Computed values

Within r2SCAN ΔSCF on r2SCAN+rVV10 geometries, a C atom (bonded to O and 2 C, and to Ti of the surface) of intact adsorbed hexafluoroacetylacetone (enol) on O/TiN(111) (1 ML in bulk-continuation N sites, 1/3 of the O present as OH) (coverage = 1.08/nm2) (remark: not checked against measurements; an idealized termination; a bond of the surface opens) is found to have a core-level C 1s binding-energy shift (relative to C bonded to O and 2 C in gaseous Hhfac, 1.23, 1.43 and 1.54 Å from its heavy neighbours, after adding the adsorbate-free surface's work function) of -5.32 eV, an initial-state part of the C 1s shift (relative to C bonded to O and 2 C in gaseous Hhfac, 1.23, 1.43 and 1.54 Å from its heavy neighbours, after adding the adsorbate-free surface's work function) of -2.94 eV and a final-state (screening) part of the C 1s shift (relative to C bonded to O and 2 C in gaseous Hhfac, 1.23, 1.43 and 1.54 Å from its heavy neighbours, after adding the adsorbate-free surface's work function) of -2.38 eV. Within PBEsol ΔSCF on r2SCAN+rVV10 geometries, a C atom (bonded to 3 H and N; one of 3 alike) of intact adsorbed NMe3 on Ru(0001) surface with a 1/4 ML p(2×2) oxygen adlayer in hcp hollow sites (coverage = 0.99/nm2) (remark: not checked against measurements) is found to have a core-level C 1s binding-energy shift (relative to C bonded to 3 H and N in gaseous NMe3, after adding the adsorbate-free surface's work function) of -0.74 eV. A C atom (bonded to 3 H and Al; one of 5 alike) of intact adsorbed Al2Me6 on (101)-oriented α-cristobalite SiO2 with a single-silanol surface concentration of 4.9 × 10¹⁴ cm⁻² (coverage = 0.61/nm2) was studied in HSE06 ΔSCF on r2SCAN+rVV10 geometries (remark: not checked against measurements; partly dissociated, with a bond stretched by over 18%), where its core-level C 1s binding-energy shift (relative to C bonded to 3 H and Al in gaseous Al2Me6) equals -0.54 eV. A C atom (bonded to 2 O and C, and to O of the surface) of intact adsorbed CF3COOH on amorphous HfO2 with 6.7 OH per nm² (coverage 0.84 per nm²) was studied in HSE06 ΔSCF on r2SCAN+rVV10 geometries (remark: not checked against measurements; one small patch, and a learned potential made the glass; at best metastable, as a reacted form is lower; a bond of the surface opens), where its core-level C 1s binding-energy shift (relative to C bonded to 2 O and C in gaseous CF3COOH) equals -2.39 eV. A C atom (in CH3; bonded to 3 H, and to Si of the surface) of reacted AlMe3 (split into C2H6AlF (with F from the slab, with no bond to the surface) and CH3 (on Si)) on β-Si3N4(0001) with 6.0 F and 6.0 NH per nm² (coverage = 0.67/nm2) was studied in PBEsol ΔSCF on r2SCAN+rVV10 geometries (remark: not checked against measurements; other products may be lower), where its core-level C 1s binding-energy shift (relative to C bonded to 3 H and Al in gaseous AlMe3) equals 0.25 eV. Within PBEsol ΔSCF on r2SCAN+rVV10 geometries, a C atom (in a molecule with no bond to the surface; bonded to H and 2 C; one of 5 alike) of intact adsorbed aniline on α-Al2O3 (0001) (hydroxylated, bridging OH: 15.3 nm⁻²) (coverage = 0.73/nm2) (remark: not checked against measurements) is found to have a core-level C 1s binding-energy shift (relative to C bonded to H and 2 C in gaseous aniline, 1.39 and 1.40 Å from its heavy neighbours) of -0.53 eV. A C atom (in C6H16NSi; bonded to H, N and 2 C; one of 2 alike) of reacted SiH3(NiPr2) (split into C6H16NSi (on O) and H (on Mo)) on 0.5 ML O(3-fold hollow)/Mo(110)-(2×1) (coverage = 0.89/nm2) was studied in r2SCAN ΔSCF on r2SCAN+rVV10 geometries (remark: not checked against measurements; other products may be lower; the hole is probably overscreened in this small cell), where its core-level C 1s binding-energy shift (relative to C bonded to H, N and 2 C in gaseous SiH3(NiPr2), after adding the adsorbate-free surface's work function) equals -0.44 eV and its final-state (screening) part of the C 1s shift (relative to C bonded to H, N and 2 C in gaseous SiH3(NiPr2), after adding the adsorbate-free surface's work function) equals -1.39 eV. A C atom (in C12H33HfN4; bonded to 3 H and C; one of 4 alike) of reacted Hf(NEtMe)4 (turned into C12H33HfN4 (with H from the slab, on O and Zr)) on hydroxylated monoclinic ZrO2(-111), with 4.5 bridging OH per nm² (coverage 0.75 per nm²) was studied in HSE06 ΔSCF on r2SCAN+rVV10 geometries (remark: not checked against measurements; other products may be lower), where its core-level C 1s binding-energy shift (relative to C bonded to 3 H and C in gaseous Hf(NEtMe)4) equals -0.81 eV. A C atom (in C3H9Si; bonded to 3 H and Si; one of 3 alike) of the adsorbed product of the step Si-H* + SiMe3(NMe2) → Si-SiMe3* + HNMe2 on hydrogen-terminated silicon (111) with one hydrogen atom on each outermost silicon atom (coverage = 0.87/nm2) was studied in r2SCAN ΔSCF on r2SCAN+rVV10 geometries (remark: not checked against measurements; the product may have lower forms), where its core-level C 1s binding-energy shift (relative to C bonded to 3 H and Si in gaseous SiMe3(NMe2)) equals -0.97 eV, its initial-state part of the C 1s shift (relative to C bonded to 3 H and Si in gaseous SiMe3(NMe2)) equals 0.55 eV and its final-state (screening) part of the C 1s shift (relative to C bonded to 3 H and Si in gaseous SiMe3(NMe2)) equals -1.52 eV. Within r2SCAN ΔSCF on r2SCAN+rVV10 geometries, a C atom (in C3H9Si; bonded to 3 H and Si; one of 3 alike) of reacted SiMe3Cl (split into C3H9Si (on Ge) and Cl (on Si)) on clean Si0.5Ge0.5(100)-p(2×2) with buckled dimers (coverage = 0.82/nm2) (remark: not checked against measurements; one random arrangement of the alloy; other products may be lower) is found to have a core-level C 1s binding-energy shift (relative to C bonded to 3 H and Si in gaseous SiMe3Cl) of -1.18 eV, an initial-state part of the C 1s shift (relative to C bonded to 3 H and Si in gaseous SiMe3Cl) of 0.43 eV and a final-state (screening) part of the C 1s shift (relative to C bonded to 3 H and Si in gaseous SiMe3Cl) of -1.61 eV. Within r2SCAN ΔSCF on r2SCAN+rVV10 geometries, a C atom (bonded to H and 2 N) of intact adsorbed 1,2,4-triazole on bare W(110) (coverage 0.88 per nm²) (remark: not checked against measurements) is found to have a core-level C 1s binding-energy shift (relative to C bonded to H and 2 N in gaseous triazole, 1.32 and 1.36 Å from its heavy neighbours, after adding the adsorbate-free surface's work function) of -1.42 eV, an initial-state part of the C 1s shift (relative to C bonded to H and 2 N in gaseous triazole, 1.32 and 1.36 Å from its heavy neighbours, after adding the adsorbate-free surface's work function) of 2.14 eV and a final-state (screening) part of the C 1s shift (relative to C bonded to H and 2 N in gaseous triazole, 1.32 and 1.36 Å from its heavy neighbours, after adding the adsorbate-free surface's work function) of -3.56 eV. A C atom (bonded to 3 H and Si; C-Si 1.87 Å; one of 3 alike) of intact adsorbed SiMe4 on bare Rh(111) (coverage 1.01 per nm²) was studied in RPBE ΔSCF on r2SCAN+rVV10 geometries (remark: not checked against measurements; the hole is probably overscreened in this small cell; a charge-transfer final state, so the main line may lie higher), where its core-level C 1s binding-energy shift (relative to C bonded to 3 H and Si in gaseous SiMe4, after adding the adsorbate-free surface's work function) equals -0.25 eV. A C atom (bonded to 3 H and C) of intact adsorbed EtOH on bare NiSi(010), in the setting Pnma, whose b is the shortest axis (coverage 0.89 per nm²) was studied in r2SCAN ΔSCF on r2SCAN+rVV10 geometries (remark: not checked against measurements; the thin slab distorts; the surface is metastable, as it has a lower form; the hole is probably overscreened in this small cell), where its core-level C 1s binding-energy shift (relative to C bonded to 3 H and C in gaseous EtOH, after adding the adsorbate-free surface's work function) equals -0.39 eV and its final-state (screening) part of the C 1s shift (relative to C bonded to 3 H and C in gaseous EtOH, after adding the adsorbate-free surface's work function) equals -1.86 eV. A C atom (bonded to O and Co; C-O 1.14 Å, C-Co 1.76 Å; one of 5 alike) of intact adsorbed dicobalt hexacarbonyl tert-butylacetylene on pristine am-InGaZnO4 surface (coverage = 0.86/nm2) was studied in r2SCAN ΔSCF on r2SCAN+rVV10 geometries (remark: not checked against measurements; one small patch, and a learned potential made the glass; less sure, as electrons probably drifted into a level that the hole pulls down), where its core-level C 1s binding-energy shift (relative to C bonded to O and Co in gaseous CCTBA) equals -0.11 eV and its final-state (screening) part of the C 1s shift (relative to C bonded to O and Co in gaseous CCTBA) equals -0.80 eV. A C atom (bonded to 3 H and S) of intact adsorbed MeSO3H on bare Cu(111) (coverage 1.14 per nm²) was studied in RPBE ΔSCF on r2SCAN+rVV10 geometries (remark: not checked against measurements), where its core-level C 1s binding-energy shift (relative to C bonded to 3 H and S in gaseous MeSO3H, after adding the adsorbate-free surface's work function) equals -1.73 eV. Cu_i in 4H-silicon carbide (4H polytype, charge +1, atom: C with 4 Si at 1.85 to 1.99 Å and 1 Cu at 1.96 Å, 2.0 Å from the defect) was studied in HSE06 ΔSCF on r2SCAN geometries (remark: such values missed their lab check), where its core-level C 1s binding-energy shift (relative to the same site in the perfect crystal) equals 0.87 eV and its core-level C 1s binding-energy shift (relative to the mean over C's sites in the perfect crystal) equals 0.89 eV. Within HSE06 ΔSCF, a C atom (bonded to 1 C at 1.52 Å and 3 Si at 1.95 to 2.01 Å; 1.5 Å from the defect's centre; 1.3 Å into the 4H-SiC from the interface at the Si face (0001) of 4H-SiC) at a C dangling bond (backed by three C, a C on a Si site of the top layer) (charge +1; 1.2 Å into the 4H-SiC from the interface at the Si face (0001) of 4H-SiC) in a stack of SiO2 on the polar faces of 4H-SiC (model 4) (remark: atoms' shifts narrowly missed their lab check; one small model of the interface) is found to have a core-level C 1s binding-energy shift (relative to the mean line inside the 4H-SiC without the defect) of 1.76 eV. Within r2SCAN ΔSCF on r2SCAN+rVV10 geometries, a C atom (bonded to H, O and 2 C) of intact adsorbed iPrOH on anatase TiO2(001) hydroxylated to 4.7 terminal OH groups/nm² (coverage = 0.78/nm2) (remark: not checked against measurements; the real surface's full reconstruction is left out) is found to have a core-level C 1s binding-energy shift (relative to C bonded to H, O and 2 C in gaseous iPrOH) of -0.14 eV, an initial-state part of the C 1s shift (relative to C bonded to H, O and 2 C in gaseous iPrOH) of 1.20 eV and a final-state (screening) part of the C 1s shift (relative to C bonded to H, O and 2 C in gaseous iPrOH) of -1.34 eV. Within PBEsol ΔSCF on r2SCAN+rVV10 geometries, a C atom (in CH3Al; bonded to 3 H and Al) of the adsorbed product of the step N-H* + N-AlMe2* → (N)2AlMe* + CH4 (earlier: AlMe3 monomer binds at N-H and loses Me as CH4) on AlN(10-10) surface with every topmost Al capped by one NH2 and every topmost N by one H (coverage = 1.08/nm2) (remark: not checked against measurements; the product may have lower forms) is found to have a core-level C 1s binding-energy shift (relative to C bonded to 3 H and Al in gaseous AlMe3) of -1.56 eV. A C atom (bonded to 3 H and Zn; one of 2 alike) of intact adsorbed ZnMe2 on bare NiAl (110) substrate (coverage = 1.08/nm2) was studied in r2SCAN ΔSCF on r2SCAN+rVV10 geometries (remark: not checked against measurements; at best metastable, as a reacted form is lower), where its core-level C 1s binding-energy shift (relative to C bonded to 3 H and Zn in gaseous ZnMe2, after adding the adsorbate-free surface's work function) equals -1.97 eV, its initial-state part of the C 1s shift (relative to C bonded to 3 H and Zn in gaseous ZnMe2, after adding the adsorbate-free surface's work function) equals 0.60 eV and its final-state (screening) part of the C 1s shift (relative to C bonded to 3 H and Zn in gaseous ZnMe2, after adding the adsorbate-free surface's work function) equals -2.57 eV. A C atom (in C2H5; bonded to 2 H and C, and to Si of the surface) of reacted ZnEt2 (split into C2H5Zn (on Co and Si) and C2H5 (on Si)) on adsorbate-free (111) surface of CoSi2 with Si/Co/Si as its top three atomic layers (coverage = 0.91/nm2) was studied in PBEsol ΔSCF on r2SCAN+rVV10 geometries (remark: not checked against measurements; other products may be lower), where its core-level C 1s binding-energy shift (relative to C bonded to 2 H, C and Zn in gaseous ZnEt2, after adding the adsorbate-free surface's work function) equals -1.00 eV. A C atom (bonded to 3 H and N; one of 8 alike) of intact adsorbed Ti(NMe2)4 on Ir(111) surface with a 1/4 ML (2×2) oxygen overlayer in fcc hollow sites (coverage = 0.98/nm2) was studied in r2SCAN ΔSCF on r2SCAN+rVV10 geometries (remark: not checked against measurements; partly dissociated, with a bond stretched by over 18%), where its core-level C 1s binding-energy shift (relative to C bonded to 3 H and N in gaseous Ti(NMe2)4, after adding the adsorbate-free surface's work function) equals -0.55 eV, its initial-state part of the C 1s shift (relative to C bonded to 3 H and N in gaseous Ti(NMe2)4, after adding the adsorbate-free surface's work function) equals 1.37 eV and its final-state (screening) part of the C 1s shift (relative to C bonded to 3 H and N in gaseous Ti(NMe2)4, after adding the adsorbate-free surface's work function) equals -1.92 eV. Within RPBE ΔSCF on r2SCAN+rVV10 geometries, a C atom (in C2H5S; bonded to 2 H, C and S) of reacted EtSH (split into C2H5S (on Co) and H (on Co)) on bare (0001)-oriented cobalt surface (coverage = 1.19/nm2) (remark: not checked against measurements; other products may be lower) is found to have a core-level C 1s binding-energy shift (relative to C bonded to 2 H, C and S in gaseous EtSH, after adding the adsorbate-free surface's work function) of -1.85 eV.